Simulation summary

Gd₃Ga₅O₁₂ (GGG) [Ia3̄d]
functional: HSE06, on the structure from r2SCAN
electronic permittivity: 3.75

IrAl2Si2 [C2/m]
functional: PBEsol
bulk modulus: 146 GPa